{"formula": "Ti5Nb2Pd", "sg": "I4/mmm", "xc": "r²SCAN", "energy of formation [eV per atom]": -0.10}
{"formula": "Sc2Co3Cu", "sg": "R-3m", "xc": "r²SCAN", "energy of formation [eV per atom]": -0.27}
{"formula": "InHf2B2", "sg": "Cmmm", "xc": "r²SCAN", "energy of formation [eV per atom]": -0.67}
{"formula": "RuK3O5", "sg": "P3_121", "xc": "r²SCAN", "energy of formation [eV per atom]": -1.44}
{"formula": "TlPdIO6", "sg": "P312", "xc": "r²SCAN", "energy of formation [eV per atom]": -0.47}
{"formula": "BaC8", "sg": "P6/mmm", "xc": "r²SCAN", "energy of formation [eV per atom]": -0.10}
{"formula": "MnPdAu2", "sg": "P4/mmm", "xc": "r²SCAN", "energy of formation [eV per atom]": -0.36}
{"formula": "Ni24Pt5", "sg": "I-43m", "xc": "r²SCAN", "energy of formation [eV per atom]": 0.01}
{"formula": "Li3TlTiSe4", "sg": "P-43m", "xc": "r²SCAN+rVV10", "energy of formation [eV per atom]": -1.16}
{"formula": "Ti3AuC", "sg": "P21/m", "xc": "r²SCAN", "energy of formation [eV per atom]": -0.65}
{"formula": "YNi6Ga4", "sg": "P-6m2", "xc": "r²SCAN", "energy of formation [eV per atom]": -0.43}
{"formula": "Pt5Fe2Mn", "sg": "Cmmm", "xc": "r²SCAN", "energy of formation [eV per atom]": -0.42}
{"formula": "Co2MnFe3P6O24", "sg": "R3", "xc": "r²SCAN+U", "energy of formation [eV per atom]": -2.10}
{"formula": "MgCaBaF6", "sg": "P-31c", "xc": "r²SCAN", "energy of formation [eV per atom]": -4.02}
{"formula": "CsNF6", "sg": "R-3m", "xc": "r²SCAN", "energy of formation [eV per atom]": -0.82}
{"formula": "C5H9BCl3CuNO3", "sg": "Cc", "xc": "r²SCAN+rVV10", "energy of formation [eV per atom]": -0.66}
{"formula": "Cu5MgLa12", "sg": "Immm", "xc": "r²SCAN", "energy of formation [eV per atom]": -0.07}
{"formula": "AlRu3Ge2", "sg": "P4/mmm", "xc": "r²SCAN", "energy of formation [eV per atom]": -0.42}
{"formula": "CaAgScS3", "sg": "P21/m", "xc": "r²SCAN", "energy of formation [eV per atom]": -1.69}
{"formula": "Sc3Ag2In4", "sg": "C2/m", "xc": "r²SCAN", "energy of formation [eV per atom]": -0.40}
{"formula": "Ba4GdTc3O12", "sg": "C2/m", "xc": "r²SCAN", "energy of formation [eV per atom]": -2.61}
{"formula": "Sr5Ni2Bi", "sg": "I4/mcm", "xc": "r²SCAN", "energy of formation [eV per atom]": -0.28}
{"formula": "Ca5GeBi2", "sg": "Pnma", "xc": "r²SCAN+rVV10", "energy of formation [eV per atom]": -0.97}
{"formula": "Y2IrGa6", "sg": "C2/m", "xc": "r²SCAN", "energy of formation [eV per atom]": -0.63}
{"formula": "Ca4PCl5", "sg": "C2/m", "xc": "r²SCAN+rVV10", "energy of formation [eV per atom]": -2.48}
{"formula": "GaInAu3Ag", "sg": "P2_1/m", "xc": "r²SCAN", "energy of formation [eV per atom]": -0.12}
{"formula": "CrTlRb2F6", "sg": "Fm-3m", "xc": "r²SCAN+U", "energy of formation [eV per atom]": -2.87}
{"formula": "AgTl3Rb4Br8", "sg": "R-3m", "xc": "r²SCAN+rVV10", "energy of formation [eV per atom]": -1.36}
{"formula": "WHoO4Cl", "sg": "C2/m", "xc": "r²SCAN", "energy of formation [eV per atom]": -2.86}
{"formula": "AuPdNb6", "sg": "Cmmm", "xc": "r²SCAN", "energy of formation [eV per atom]": -0.08}
{"formula": "MgZr4SnC2", "sg": "P-6m2", "xc": "r²SCAN", "energy of formation [eV per atom]": -0.71}
{"formula": "GaIrRh2Y4", "sg": "P4/mmm", "xc": "r²SCAN", "energy of formation [eV per atom]": -0.79}